{"formula": "TiCo5", "sg": "P-62m", "xc": "AM05", "remark": "doubtful", "net magnetization [Bohr magnetons per atom]": 0.81}
{"formula": "dicesium hexachloroplutonate", "sg": "P3̄m1, #164", "xc": "HSE06+SOC", "net magnetization [Bohr magnetons per atom]": 0.40}
{"formula": "PbCrF₆", "sg": "R3̄, #148", "case": "with the lattice vectors of CaCrF₆", "xc": "r²SCAN", "remark": "doubtful: the cell isn't fully relaxed", "net magnetization [Bohr magnetons per atom]": 0.25}
{"formula": "Mn₃Ir", "sg": "Pm3̄m, #221", "xc": "HISS", "remark": "doubtful", "net magnetization [Bohr magnetons per atom]": 2.90}